Calculated properties

r²SCAN+U+rVV10 gives MnF5 (space group Pbcm) a mean Bader basin volume (Mn) of 5.9 Å³ and a mean Bader basin volume (F) of 13.5 Å³.

r²SCAN+rVV10 gives CrGeOS (space group Imm2) a mean Bader basin volume (Cr) of 10.4 Å³, a mean Bader basin volume (Ge) of 20.5 Å³, a mean Bader basin volume (O) of 13.9 Å³ and a mean Bader basin volume (S) of 22.6 Å³.